According to r²SCAN+rVV10, ZrSiI in P4/nmm, #129 has a width of the energy window where the principal components of Re ε differ in sign of 0.10 eV, a C* (CIE L*C*h) of 5, a L* value of 67, an a* value of 3, a CIELAB yellow-blue coordinate b* of 3 and a minimum principal-axis plasma energy ħω_p,min of 1.11 eV.

At the r2SCAN meta-GGA level, ZrPtP in P-6m2, #187 shows a width of the energy window where the principal components of Re ε differ in sign of 0.00 eV, a C* (CIE L*C*h) of 1, a L* value of 74, an a* value of 1, a CIELAB yellow-blue coordinate b* of 1 and a minimum principal-axis plasma energy ħω_p,min of 3.97 eV.

According to r2SCAN meta-GGA, LiCaTl in Pnma, #62 has a width of the energy window where the principal components of Re ε differ in sign of 0.00 eV, a C* (CIE L*C*h) of 3, a L* value of 85, an a* value of -1, a CIELAB yellow-blue coordinate b* of 3 and a minimum principal-axis plasma energy ħω_p,min of 3.43 eV.

At the r²SCAN+rVV10 level, ZrRu2Zn in Fm-3m, #225 shows a width of the energy window where the principal components of Re ε differ in sign of 0.00 eV, a C* (CIE L*C*h) of 11, a L* value of 74, an a* value of -6, a CIELAB yellow-blue coordinate b* of 10 and a minimum principal-axis plasma energy ħω_p,min of 4.72 eV.

According to r2SCAN meta-GGA, LiSnSb2 in R-3m, #166 has a width of the energy window where the principal components of Re ε differ in sign of 0.13 eV, a C* (CIE L*C*h) of 4, a L* value of 82, an a* value of -3, a CIELAB yellow-blue coordinate b* of 2 and a minimum principal-axis plasma energy ħω_p,min of 2.98 eV.

At the r²SCAN+rVV10 level, Bi4Te2S in R-3m shows a width of the energy window where the principal components of Re ε differ in sign of 0.00 eV, a C* (CIE L*C*h) of 5, a L* value of 81, an a* value of -2, a CIELAB yellow-blue coordinate b* of -5 and a solar absorptance of a flat surface of 45 %.

According to r2SCAN meta-GGA, Au2InGa2 in P63/mmc, #194 has a width of the energy window where the principal components of Re ε differ in sign of 0.00 eV, a C* (CIE L*C*h) of 3, a L* value of 88, an a* value of -2, a CIELAB yellow-blue coordinate b* of -3 and a minimum principal-axis plasma energy ħω_p,min of 5.07 eV.

According to r2SCAN meta-GGA, TaSeS in R3m, #160 has a width of the energy window where the principal components of Re ε differ in sign of 0.60 eV, a C* (CIE L*C*h) of 12, a L* value of 50, an a* value of 3, a CIELAB yellow-blue coordinate b* of -11 and a minimum principal-axis plasma energy ħω_p,min of 0.54 eV.

At the r2SCAN meta-GGA level, NbIrB3 in Cmcm, #63 shows a width of the energy window where the principal components of Re ε differ in sign of 0.00 eV, a C* (CIE L*C*h) of 3, a L* value of 77, an a* value of 2, a CIELAB yellow-blue coordinate b* of -2 and a minimum principal-axis plasma energy ħω_p,min of 3.26 eV.

According to r2SCAN meta-GGA, Nb2CN in R-3m, #166 has a width of the energy window where the principal components of Re ε differ in sign of 0.48 eV, a C* (CIE L*C*h) of 9, a L* value of 84, an a* value of -2, a CIELAB yellow-blue coordinate b* of 9 and a minimum principal-axis plasma energy ħω_p,min of 4.27 eV.

According to r2SCAN meta-GGA, Ca2PtCd in Fm-3m, #225 has a width of the energy window where the principal components of Re ε differ in sign of 0.00 eV, a C* (CIE L*C*h) of 8, a L* value of 74, an a* value of 4, a CIELAB yellow-blue coordinate b* of 7 and a minimum principal-axis plasma energy ħω_p,min of 6.34 eV.

According to r2SCAN meta-GGA, PdPtTe3 in R-3m has a width of the energy window where the principal components of Re ε differ in sign of 0.00 eV, a C* (CIE L*C*h) of 7, a L* value of 86, an a* value of -1, a CIELAB yellow-blue coordinate b* of 7 and a minimum principal-axis plasma energy ħω_p,min of 2.76 eV.

At the r2SCAN meta-GGA level, SrAu2 in Imma, #74 shows a width of the energy window where the principal components of Re ε differ in sign of 0.00 eV, a C* (CIE L*C*h) of 7, a L* value of 75, an a* value of -7, a CIELAB yellow-blue coordinate b* of 1 and a minimum principal-axis plasma energy ħω_p,min of 3.92 eV.

At the r2SCAN meta-GGA level, Ti2Pd3AgIn2 in Pn-3m, #224 shows a width of the energy window where the principal components of Re ε differ in sign of 0.00 eV, a C* (CIE L*C*h) of 7, a L* value of 75, an a* value of -7, a CIELAB yellow-blue coordinate b* of 3 and a minimum principal-axis plasma energy ħω_p,min of 3.58 eV.

According to r2SCAN meta-GGA, HfSiS in P4/nmm has a width of the energy window where the principal components of Re ε differ in sign of 0.35 eV, a C* (CIE L*C*h) of 2, a L* value of 71, an a* value of -1, a CIELAB yellow-blue coordinate b* of 2 and a minimum principal-axis plasma energy ħω_p,min of 1.24 eV.

According to r2SCAN meta-GGA, Mg5HgIn3Al in P4mm has a width of the energy window where the principal components of Re ε differ in sign of 0.00 eV, a C* (CIE L*C*h) of 1, a L* value of 93, an a* value of 1, a CIELAB yellow-blue coordinate b* of -1 and a solar absorptance of a flat surface of 16 %.

At the r2SCAN meta-GGA level, Sc2In6SnC in R-3m, #166 shows a width of the energy window where the principal components of Re ε differ in sign of 0.00 eV, a C* (CIE L*C*h) of 1, a L* value of 94, an a* value of 0.00, a CIELAB yellow-blue coordinate b* of 1 and a minimum principal-axis plasma energy ħω_p,min of 2.23 eV.

According to r²SCAN+rVV10, BaPt2P2 in P4/mmm has a width of the energy window where the principal components of Re ε differ in sign of 0.00 eV, a C* (CIE L*C*h) of 15, a L* value of 70, an a* value of -2, a CIELAB yellow-blue coordinate b* of 14 and a minimum principal-axis plasma energy ħω_p,min of 3.67 eV.

According to r2SCAN meta-GGA, YMo6Se8 in R-3, #148 has a width of the energy window where the principal components of Re ε differ in sign of 0.00 eV, a C* (CIE L*C*h) of 1, a L* value of 72, an a* value of 0.00, a CIELAB yellow-blue coordinate b* of 1 and a minimum principal-axis plasma energy ħω_p,min of 0.82 eV.

At the r2SCAN meta-GGA level, Mg2Pt3AlGe3 in I-4m2, #119 shows a width of the energy window where the principal components of Re ε differ in sign of 0.00 eV, a C* (CIE L*C*h) of 45, a L* value of 86, an a* value of -1, a CIELAB yellow-blue coordinate b* of 45 and a minimum principal-axis plasma energy ħω_p,min of 5.53 eV.

At the r2SCAN meta-GGA level, HfSb in P213 shows a width of the energy window where the principal components of Re ε differ in sign of 0.00 eV, a C* (CIE L*C*h) of 1, a L* value of 74, an a* value of 0.00, a CIELAB yellow-blue coordinate b* of 1 and a minimum principal-axis plasma energy ħω_p,min of 4.10 eV.

According to r2SCAN meta-GGA, TaPd2 in Immm, #71 has a width of the energy window where the principal components of Re ε differ in sign of 0.00 eV, a C* (CIE L*C*h) of 1, a L* value of 76, an a* value of 1, a CIELAB yellow-blue coordinate b* of 0.00 and a minimum principal-axis plasma energy ħω_p,min of 3.81 eV.

According to r2SCAN meta-GGA, ScTiIr5P2 in P4/mmm, #123 has a width of the energy window where the principal components of Re ε differ in sign of 0.05 eV, a C* (CIE L*C*h) of 1, a L* value of 81, an a* value of -1, a CIELAB yellow-blue coordinate b* of -1 and a minimum principal-axis plasma energy ħω_p,min of 2.60 eV.

According to r2SCAN meta-GGA, Pd6As in P4/mmm has a width of the energy window where the principal components of Re ε differ in sign of 0.00 eV, a C* (CIE L*C*h) of 3, a L* value of 80, an a* value of 2, a CIELAB yellow-blue coordinate b* of 2 and a minimum principal-axis plasma energy ħω_p,min of 4.32 eV.

According to r²SCAN+rVV10, InNbS2 in P-6m2 has a width of the energy window where the principal components of Re ε differ in sign of 0.00 eV, a C* (CIE L*C*h) of 8, a L* value of 72, an a* value of -2, a CIELAB yellow-blue coordinate b* of -8 and a minimum principal-axis plasma energy ħω_p,min of 2.09 eV.

At the r2SCAN meta-GGA level, BiSn2Te2 in R3m shows a width of the energy window where the principal components of Re ε differ in sign of 0.00 eV, a C* (CIE L*C*h) of 6, a L* value of 84, an a* value of 6, a CIELAB yellow-blue coordinate b* of 0.00 and a minimum principal-axis plasma energy ħω_p,min of 5.62 eV.

At the r2SCAN meta-GGA level, V-phase Sc2AlSi2 shows a width of the energy window where the principal components of Re ε differ in sign of 0.00 eV, a C* (CIE L*C*h) of 3, a L* value of 78, an a* value of -1, a CIELAB yellow-blue coordinate b* of -3 and a minimum principal-axis plasma energy ħω_p,min of 3.32 eV.

According to r2SCAN meta-GGA, Ti5Ga2C3 in R-3m, #166 has a width of the energy window where the principal components of Re ε differ in sign of 0.00 eV, a C* (CIE L*C*h) of 3, a L* value of 76, an a* value of 3, a CIELAB yellow-blue coordinate b* of 2 and a minimum principal-axis plasma energy ħω_p,min of 1.47 eV.

According to r2SCAN meta-GGA, Na3Li2Hg3 in P63/mcm, #193 has a width of the energy window where the principal components of Re ε differ in sign of 0.00 eV, a C* (CIE L*C*h) of 1, a L* value of 93, an a* value of -1, a CIELAB yellow-blue coordinate b* of -1 and a minimum principal-axis plasma energy ħω_p,min of 4.14 eV.

At the r²SCAN+rVV10 level, KThSe4 in Cmmm, #65 shows a width of the energy window where the principal components of Re ε differ in sign of 2.65 eV, a C* (CIE L*C*h) of 8, a L* value of 72, an a* value of -3, a CIELAB yellow-blue coordinate b* of 8 and a minimum principal-axis plasma energy ħω_p,min of 0.05 eV.

At the r2SCAN meta-GGA level, Sc3PdC4 in Immm, #71 shows a width of the energy window where the principal components of Re ε differ in sign of 0.23 eV, a C* (CIE L*C*h) of 12, a L* value of 73, an a* value of -1, a CIELAB yellow-blue coordinate b* of 12 and a minimum principal-axis plasma energy ħω_p,min of 1.84 eV.

According to r²SCAN+rVV10, Ac2SnTe4Se3 in Amm2 has a width of the energy window where the principal components of Re ε differ in sign of 1.58 eV, a C* (CIE L*C*h) of 13, a L* value of 73, an a* value of -1, a CIELAB yellow-blue coordinate b* of 13 and a minimum principal-axis plasma energy ħω_p,min of 0.31 eV.